We ran DFT (r2SCAN) on Mg substituting for Si at the (211) twin boundary in C11b WSi2 (substituting for Si 2.0 Å from the boundary plane, one solute atom per 0.85 nm²) (remark: not checked against measurements) and found that its segregation energy from a substitutional site in bulk WSi2 (negative if bound) is 0.21 eV.